DFT results

| Crystal | Symmetry | Method | Lowest zone-centre optic mode frequency (negative when imaginary) [cm^-1] |
|---|---|---|---|
| TlLi2Cl3 | Immm | vdW-DF-C09 | 51.45 |
| PtRhGe | F-43m | PET-OMat-S (machine-learned potential) | 173.5 |
| Zn13Ni | C2/m | PET-OMat-S (machine-learned potential) | 44.46 |
| ordered Cd0.75Zn0.25S0.75Te0.25 | R3m | Stillinger-Weber (force field) | 104.1 |
| Ta3S4 | P6_3/m | PET-OMat-S (machine-learned potential) | 70.48 |
| MgSc2Au4In | R-3m | PET-OMAD-S (machine-learned potential) | 53.57 |
| NaGeSb | P6_3mc | DFT (PBEsol) | 32.38 |
| RuSrGe3 | I4mm | DFT (PBEsol) | 102.2 |
| Ag6Cu | R-3m | PET-MAD-S 1.6 (machine-learned potential) | 32.65 |
| SrPS4 | P-1 | DFT (PBEsol) | 43.74 |
| Sb2STe2 | P2/m | PET-OMAD-S+D3(BJ) (machine-learned potential) | 42.76 |
| Ni2BaSi | P6_3/mmc | SevenNet-l3i5 (machine-learned potential) | 38.49 |
| Au2Co3Ta2 | R-3m | EAM (force field) | 51.64 |
| Sc2Co3Al | P63/mmc | r2SCAN meta-GGA | 103.5 |
| NiPt2Fe | I-4m2 | PET-OMat-S (machine-learned potential) | 137.0 |
| HgP2 | Pna21 | DFT (PBEsol) | 41.74 |
| RbAgH2Br4 | I222 | PET-MAD-S 1.6+D3(BJ) (machine-learned potential) | 22.09 |
| HfTi5In6 | Immm | DFT (PBEsol) | 75.17 |
| ordered In0.8Ga0.2P0.8Sb0.2 | Imm2 | r2SCAN meta-GGA | 37.97 |
| La3BiSe2 | P-3m1 | DFT (PBEsol) | 74.35 |
| Al4Cu2Fe | R-3m | SevenNet-0 (machine-learned potential) | 81.19 |
| NiCoScGe2 | I-4m2 | PET-OMat-S (machine-learned potential) | 130.2 |
| ZrCoCu2 | I4/mmm | PET-OMat-S (machine-learned potential) | 147.3 |
| CrTa5 | Cmmm | SevenNet-l3i5 (machine-learned potential) | 68.52 |
| Zr3Ga3Al | C2/m | DFT (PBEsol) | 73.63 |
| Al4Cr2Zr | I4/mmm | SevenNet-l3i5 (machine-learned potential) | 118.3 |
| GaPtV | I4mm | DFT (PBEsol) | 116.0 |
| CuScBaSe3 | P2_1/m | DFT (PBEsol) | 49.05 |
| Co5NbSc4 | P4/mmm | PET-OMat-S (machine-learned potential) | 59.65 |
| Sc5MgN6 | C2/m | DFT (PBEsol) | 218.3 |
| BeCdHgS3 | P3m1 | MACE-MPA-0 (machine-learned potential) | 27.28 |
| ZnRu4Ti5 | P4/mmm | PET-OMat-S (machine-learned potential) | 68.94 |